1. Rh diffusion along the (10-11)[1-210] symmetric tilt grain boundary in hcp Ru: RPBE (remark: the same calculation in r2SCAN missed its lab check) segregation energy referenced to the solute's lowest-energy site in bulk Ru (negative values favor segregation) -0.03 eV